r2SCAN+rVV10 gives BaCu2SiSe3S in P1 an effective electron mass at 15° to the [01−1] direction of 0.36 mₑ, an electron effective mass at 16° from the a axis of 0.48 mₑ and an effective electron mass at 9° to the [1−1−1] direction of 0.54 mₑ.

r2SCAN+rVV10 gives HfSeS in P21/m a me* (5° from a*) of 0.46 mₑ, an electron effective mass along the b axis of 0.61 mₑ and an electron effective mass at 5° from the c axis of 2.1 mₑ.

DFT-r2SCAN predicts that K2Ca2Ge2O7 in P-31m has an effective mass of conduction electrons within the a–b plane of 0.45 mₑ and an electron m* (∥ c) of 0.48 mₑ.

DFT-r2SCAN gives Y3O3S in R-3 an effective mass of conduction electrons within the a–b plane of 0.57 mₑ and an electron m* (∥ c) of 0.78 mₑ.

r2SCAN+rVV10 gives C4H3N5O3 in P21/c an electron effective mass along the b axis of 4.8 mₑ, an electron effective mass at 7° from the a axis of 8.0 mₑ and an electron effective mass in a direction tilted 7 degrees from the perpendicular to the ab plane of 37 mₑ.

DFT-r2SCAN gives PaNF in R-3m an effective mass of conduction electrons within the a–b plane of 8.1 mₑ and an electron m* (∥ c) of 10 mₑ.

DFT-r2SCAN predicts that LiNbSiO5 in C2/c has an electron effective mass at 3° from the c axis of 0.65 mₑ, a me* (3° from a*) of 1.7 mₑ and an electron effective mass along the b axis of 19 mₑ.

r2SCAN+rVV10 predicts that YCuSnSe3 in P21/m has an electron effective mass along the b axis of 0.32 mₑ, an electron effective mass at 5° from the a axis of 0.66 mₑ and an electron effective mass in a direction tilted 5 degrees from the perpendicular to the ab plane of 1.7 mₑ.

r2SCAN+rVV10 gives C4H3Cl4O4Rb in P-1 an effective electron mass at 10° to the [110] direction of 5.6 mₑ, an electron effective mass in a direction tilted 16 degrees from the perpendicular to the ab plane of 10 mₑ and an effective electron mass at 16° to the [1−10] direction of 24 mₑ.

r2SCAN+rVV10 predicts that Nb2AsS10 in P21212 has an electron effective mass me* along the a direction of 0.78 mₑ, an electron m* (∥ c) of 0.99 mₑ and an electron effective mass along the b axis of 1.9 mₑ.

DFT-r2SCAN gives Sr2YAsO6 in R-3 an effective mass of conduction electrons within the a–b plane of 0.55 mₑ and an electron m* (∥ c) of 0.59 mₑ.

r2SCAN+rVV10 predicts that Cs3La2NpSe6 in C2/m has a me* (7° from a*) of 0.56 mₑ, an electron effective mass along the b axis of 0.57 mₑ and an electron effective mass at 7° from the c axis of 0.64 mₑ.